First-principles data

DFT (r2SCAN) predicts that substitutional Be on the N site (BeN) in cubic TiN (titanium nitride) (space group Fm-3m) has a Bader charge on Be of -0.65 e, an atomic magnetic moment of beryllium of 0 Bohr magnetons, a relaxation volume of 5.1 Å³ and a minimum Be-Ti distance of 2.18 angstrom. DFT (r2SCAN) gives interstitial Be (Be_i) diffusion in tetragonal WSi2 (tungsten disilicide) (space group I4/mmm) a Bader charge of Be in the lowest-energy configuration of 1.39 e, a magnetic moment of Be in the lowest-energy state of 0 Bohr magnetons, a relaxation volume Ω_rel of the lowest-energy state of 9.2 Å³, a shortest Be-Si distance in the lowest-energy state of 2.01 angstrom and a shortest Be-W distance in the lowest-energy state of 2.50 angstrom. DFT (r2SCAN) predicts that Be diffusing by the vacancy mechanism in trigonal V2N (divanadium nitride) (space group P-31m) (replacing vanadium, with a vanadium-site vacancy as its partner) (remark: a structure wasn't relaxed in its final electronic state) has a Bader charge of Be in the lowest-energy configuration of 1.58 e, a magnetic moment of Be in the lowest-energy state of 0 Bohr magnetons, a relaxation volume Ω_rel of the lowest-energy state of -6.2 Å³ and a shortest Be-N distance in the lowest-energy state of 1.82 angstrom. DFT (r2SCAN) predicts that Be diffusing by the vacancy mechanism in orthorhombic Mo2C (dimolybdenum carbide) (space group Pbcn) (Mo-site substitution plus Mo vacancy, a < c < b cell convention) has a Bader charge on Be at the saddle point of 1.62 e, a magnetic moment of Be at the transition state of 0.01 Bohr magnetons, a relaxation volume at the saddle point of -10.2 Å³ and a minimum Be-C distance at the transition state of 1.84 angstrom. DFT (r2SCAN) gives a substitutional Be dopant (BeIr) in cubic Ir (iridium) (space group Fm-3m) a Bader charge on Be of 1.63 e, an atomic magnetic moment of beryllium of 0 Bohr magnetons and a minimum Be-Ir distance of 2.68 angstrom. DFT (r2SCAN) gives the Be-F pair (BeGa–FO) in beta-gallium oxide (space group C2/m) (charge 0, on the Ga site with 4 O at 1.84 to 1.87 Å and the O site with 3 Ga at 1.84 to 1.94 Å, atom: Be with 3 O at 1.57 to 1.61 Å, part of the defect) a ground-state q_Bader(Be) of 1.74 e.